When the reaction MoCl4* + SiCl3* → MoCl3* + SiCl4* on Si-terminated tetragonal MoSi2(112) is calculated with harmonic transition-state theory on optB88-vdW//rev-vdW-DF2 (remark: the same calculation in rev-vdW-DF2 missed its lab check on barriers; the surface itself rearranges; only an estimate, as no saddle converged), the log10 of the site-normalized forward rate constant in s⁻¹ at unit coverages, 200 °C is -0.4, the log10 of the site-normalized forward rate constant in s⁻¹ at unit coverages, 300 °C is 1.8, the log10 of the site-normalized forward rate constant in s⁻¹ at unit coverages, 400 °C is 3.3 and the log10(k_rev/s⁻¹) at 300 °C, per site at unit coverages is -2.7.

When an O atom (bonded to 2 In and 1 Zn; 3.57 Å from the defect) at an O vacancy holding one H (charge +1; as H on metal; the missing O was bonded to 2 In and 2 Zn; nearest metals Zn at 1.9 Å, In at 2.1 Å, In at 2.3 Å, Zn at 2.9 Å and Zn at 3.5 Å) in a-In-Zn-O (cation ratio In:Zn = 1:2) is calculated with r2SCAN meta-GGA (remark: not checked against measurements; a learned potential made the glass; without the cell's charged background, about 0.2 eV higher per unit of positive charge; with the core hole its sign may differ), the ΔEB(O 1s, initial state) with respect to the pristine-film O average is -0.24 eV and the initial-state O 1s core-level shift (CLS) from the same atom's binding energy in the pristine structure is 0.10 eV.

We ran transition-state theory on ωB97M-V//r2SCAN+rVV10 on the reaction Ru(acac)2(CO)2 → Ru(acac)2(CO)* + CO (Ru(acac)2(CO)2 = bis(acetylacetonato)dicarbonylruthenium) at a full inhibitor layer of bis(dimethylamino)dimethylsilane (bound by SiMe2(NMe2)2 + H* → SiC4H12N* + C2H7N; 2.1 per nm²), less one molecule per cell, on amorphous SiO2 with 4.1 OH/nm² (1.45 nm² surface unit cell, gas-phase pressure of 10 Pa) (remark: not checked against measurements; an unconfirmed saddle; one patch of a glass that a learned potential made; the reference layer relaxed to a lower form; the slab has a lower form; with estimated vibrations) and found that its log10 of the net rate per site in s⁻¹ at 150 °C, ignoring competing reactions is -12.9, its log10 of the net rate per site in s⁻¹ at 250 °C, ignoring competing reactions is -11.0 and its log10 of the net rate per site in s⁻¹ at 350 °C, ignoring competing reactions is -9.9.

We ran transition-state theory on r2SCAN+rVV10 on the reaction Ru(tmm)(CO)3 → Ru(tmm)(CO)2* + CO (Ru(tmm)(CO)3 = tricarbonyl(trimethylenemethane)ruthenium) on β-Si3N4(0001) with surface group densities of 6.0 nm⁻² (OH) and 6.0 nm⁻² (NH) (1.50 nm² surface unit cell, gas-phase pressure of 10 Pa) (remark: this method missed its lab check on sticking probabilities; the slab has a lower form; with estimated vibrations) and found that its activation energy of the reaction from the adsorbed state, from the local Arrhenius slope at 250 °C is 1.78 eV, its log10(ν / s⁻¹) of the reaction out of the adsorbed state at 250 °C is 13.3, its log10 of the rate constant from the adsorbed state in s⁻¹ at 250 °C is -3.8, its log10 of the backward rate constant (s⁻¹) at 250 °C is 7.9 and its decadic logarithm of the reaction probability per incident molecule at 250 °C is -15.8.

We ran RPBE//rev-vdW-DF2 on the reaction cyclo[CH(CH(CH3)2)CH2CH2CH(CH3)CH2CH2]* → cyclo[C(CH(CH3)2)CH2CH2CH(CH3)CH2CH2]* + H* on Ru(0001) (remark: not checked against measurements) and found that its ΔE_rxn (species adsorbed separately) is 0.87 eV.

When a Ga atom (with a share of the trapped electrons; neighbours O at 1.89, 1.89 and 1.91 Å; nearest metal In at 2.73 Å; 1.66 Å from the defect) at an O vacancy (charge 0; the missing O was bonded to 2 In and 1 Ga; nearest metals In at 1.5 Å, Ga at 1.7 Å, In at 2.5 Å, Zn at 3.2 Å and In at 3.5 Å) in low-density a-InGaZnO4 (ρ = 5.53 g/cm³) is calculated with LAK ΔSCF on r2SCAN geometries (remark: not checked against measurements; a learned potential made the glass), the Ga 2p core-level shift (CLS) from the mean Ga binding energy in the pristine film is -0.32 eV.

We ran DD-RSH-CAM on chlorine at an interstitial site in molybdenite (MoS2) (P6_3/mmc) (remark: a lower state may be missing; this method missed its lab check) and found that its (-/+) charge transition level above the VBM is 0.49 eV and its (-/+) charge transition level below the CBM is 0.98 eV.

When the gas-phase reaction GeH3(CF3) → GeH2 + CHF3 is calculated with transition-state theory on ωB97M-V//PBE0-D3(BJ) (remark: not checked against measurements), the log10 of the high-pressure-limit rate constant in s⁻¹ at 200 °C is -15.0, the log10 of the high-pressure-limit rate constant in s⁻¹ at 300 °C is -10.0 and the log10 of the high-pressure-limit rate constant in s⁻¹ at 400 °C is -6.4.

When an H atom (of a hydroxyl; nearest O at 0.985 and 1.79 Å; its O has Ga at 1.85 Å (which has 4 O), Ga at 2.16 Å (5 O)) at an O vacancy holding two H (charge +2; as one H on metal and a hydroxyl; the missing O was bonded to 3 Ga; nearest metals Ga at 1.8 Å, Ga at 1.8 Å, Ga at 2.6 Å, Ga at 3.1 Å and Ga at 3.5 Å) in Ga2O3 with an amorphous structure is calculated with HSE06 on r2SCAN geometries (remark: such values missed their lab check, which had only other elements; a learned potential made the glass), the quadrupolar coupling C_Q(²H) is 0.230 MHz and the electric field gradient asymmetry parameter is 0.11.

When a pair made of chromium at an interstitial site and aluminum on a lattice site in Si (charge +1, spin 2, about Cs symmetry, nucleus: Si with 4 Si at 2.33 to 2.36 Å, 4.88 Å from the atom with the most spin) is calculated with PBEsol on HSE06 geometries (remark: the isotropic part lacks core polarization), the ²⁹Si isotropic hyperfine coupling constant is -6.66 MHz and the anisotropic part b of the silicon-29 hyperfine interaction (where A∥ = a + 2b) is -0.88 MHz.

When hydroxylated wurtzite ZnO(10-10) with 3.0 terminal OH, 3.0 bridging OH and 3.0 H2O per nm², with NF3 adsorbed (coverage 0.75 per nm², reacted: split into NO (with O from the surface, unbound), 2 × F (unbound) and F (on Zn), 3 F-N bonds opened) is calculated with RPBE-D3//r2SCAN+rVV10 (remark: not checked against measurements; other products may be lower), the reaction energy for chemisorption from the gas, with reaction at the surface (negative = exothermic) is -3.65 eV.

We ran harmonic transition-state theory on rev-vdW-DF2 on the surface reaction CH2CO_ads → CH2_ads + CO_ads over Mo(111) (remark: this method missed its lab check on barriers) and found that its log10 k_fwd (s⁻¹) at 200 °C is 8.0, its log10 k_fwd (s⁻¹) at 300 °C is 8.8, its log10 k_fwd (s⁻¹) at 400 °C is 9.5, its log10(k_rev/s⁻¹) at 300 °C, per site at unit coverages is 7.6 and its log10 of the reaction probability per gas-surface collision at 300 °C is 0.0.

We ran HSE06 at r2SCAN's lattice on a pair made of titanium replacing hafnium and carbon replacing oxygen in m-HfO2 (net charge +4, oxygen site of coordination number 3, defect symmetry C1) and found that its ⟨d(C–O)⟩ over 2 O neighbors of the defect C is 1.304 Å.

When gaseous SiHEt⁻ (doublet, anion of: ethylhydridosilicon) is calculated with ωB97X-D3(BJ), the Hirshfeld charge of the silicon atom is -0.47 e, the Hirshfeld partial charge on the terminal hydrogen bound to the central silicon is -0.17 e, the Hirshfeld charge of the ethyl ligand is -0.36 e, the Hirshfeld Nα − Nβ for the Si atom is 0.83, the integrated spin density on the monoatomic H ligand of the central Si (Hirshfeld partitioning) is 0.04 and the ethyl ligand spin population from Hirshfeld analysis is 0.13.

We ran transition-state theory on r2SCAN+rVV10 on the reaction HfCl4 → HfCl3* + Cl* at a full inhibitor layer of acetylacetone (enol) (bound by Hacac → C5H7O2* + ½ H2; 2.7 per nm²), less one molecule per cell, on bare W(110) (1.48 nm² cell, gas at 10 Pa) (remark: not checked against measurements; with estimated vibrations) and found that its activation energy of the reaction from the adsorbed state, from the local Arrhenius slope at 250 °C is 0.16 eV, its log10(ν / s⁻¹) of the reaction out of the adsorbed state at 250 °C is 13.1, its log10 of the rate constant from the adsorbed state in s⁻¹ at 250 °C is 11.6, its log10 of the backward rate constant (s⁻¹) at 250 °C is 11.9 and its log₁₀ of the forward reaction rate per surface site (s⁻¹) at 250 °C, back reaction ignored is 4.1.

We ran HSE06 hybrid DFT on a pair made of an oxygen self-interstitial and silicon replacing indium in bixbyite In2O3 (Ia-3) (charge +2, spin 1/2, on the In site with 6 O at a mean 2.19 Å, about C1 symmetry, nucleus: In with 6 O at 2.10 to 2.31 Å, 3.22 Å from the atom with the most spin) (remark: the isotropic part lacks core polarization) and found that its smallest-magnitude principal component of the indium-115 hyperfine interaction is -24.6 MHz, its principal ¹¹⁵In hyperfine coupling constant of intermediate magnitude is -30.7 MHz and its ¹¹⁵In hyperfine A-tensor eigenvalue with the largest absolute value is -31.4 MHz.

We ran r2SCAN meta-GGA on the Σ11 (441)/(-2-25)[1-10] asymmetric tilt grain boundary in rock-salt TiN (remark: not checked against measurements) and found that its grain boundary energy is 2.513 J m-2 and its area-normalized excess volume is 0.57 Å.

We ran DFT (PBEsol) on the band of the bend of NH bonded to three Ga (2 modes per cell) at the reacting site after the step H2O(g) → OH* + H* (at two bonded surface atoms (bare Ga and bare N)) on clean GaN(10-10) (1.3 nm² surface cell) (remark: not checked against measurements; the product may have lower forms) and found that its per-cell infrared absorption intensity for light polarized normal to the surface is 20 km/mol.

We ran HISS + transition-state theory with a kT/h prefactor on regular O site near the interface between amorphous In2O3 and amorphous HfO2 on top of it (2.0 Å into the amorphous HfO2 from interface 1, total charge +1, reaction: O-H → H on another O, sought towards the channel's middle) (remark: one path at one site in one model; an end point may not be fully relaxed; not checked against measurements) and found that its log10 of the zero-point-energy-corrected forward reaction frequency in Hz (s⁻¹) at 125 °C is 9.9, its log10 of the zero-point-energy-corrected forward reaction frequency in Hz (s⁻¹) at 400 °C is 11.4, its log10 kr (s⁻¹, ZPE-corrected, T = 125 °C) is -5.2 and its log10 kr (s⁻¹, ZPE-corrected, T = 400 °C) is 2.4.

We ran r2SCAN meta-GGA on Si on Zr's site in monoclinic ZrO2 (P21/c) (in its lowest form at each charge) (remark: not checked against measurements) and found that its defect relaxation volume in charge state +1 at EF = E_VBM is 9.3 Å3 and its ΔV_rel (q = +1, EF = EC) is 9.5 Å3.

When wz-GaN with a cation-site La concentration of 16.7% ((0001) layer biaxially strained by 0%, one Ga40La8N48 quasirandom cell, no configurational averaging) is calculated with r2SCAN+rVV10, the average Bader charge of Ga is 1.62 e, the average Bader charge of La is 1.85 e and the average Bader charge of N is -1.66 e.

We ran r2SCAN+rVV10//rev-vdW-DF2 on CF3CO* dissociation into CF3* and CO* on N-precovered Rh(111) (4.0 N/nm²) (supercell area of 1.01 nm²) (remark: the same calculation in rev-vdW-DF2 missed its lab check on clean surfaces' barriers; the slab's lower magnetic state isn't used) and found that its forward activation barrier from the adsorbed reactant is 1.55 eV, its reverse activation barrier from the separately adsorbed products is 2.43 eV and its transition-state energy relative to that on the clean surface, both referenced to the gas phase is 0.40 eV.

We ran r2SCAN-D4//ωB97X-D3(BJ) on the gas-phase dissociative electron attachment e⁻ + ScCl3(NCMe) → ScCl2(NCMe) + Cl⁻ (NCMe: acetonitrile) (remark: not checked against measurements) and found that its Eth (thermochemical, 0 K) is 1.26 eV.

We ran ωB97M-V/SMD//B3LYP-D4 on intermediate IM2 in the Al-O bond-breaking reaction of HF2⁻(aq) with the Al2O3 model cluster Al(OH)F(H2O)-OAl(OH)2(H2O) (3 further explicit waters, etchant at 1 mol/L, a path on which the metal first binds the new group; at this point: with the bond whole and a new group other than water on the metal) and found that its Al-O Wiberg bond order (bond to the leaving group) is 0.34, its IAO atomic charge at the Al centre is 1.51 e and its intrinsic atomic orbital (IAO) charge of the departing oxygen is -0.89 e.

When C_i near the SiO2/4H-SiC(1-100) interface (0.9 Å into the 4H-SiC from interface 1, bonded to 3 C at charge +2, bonded to 3 C + 1 Si at charge -4) is calculated with HSE06 hybrid DFT (remark: one site in one model; the defect moves or rebonds away from this site), the net magnetic moment (spin only) in charge state -3 is 1 Bohr magnetons, the minimum bond length at the C atom (C–C bond), charge state -3 is 1.483 Å, the Q(C) from IAO analysis, charge state -3 is -0.06 e and the highest Hirshfeld atomic spin density, on C, q = -3 is 0.32 Bohr magnetons.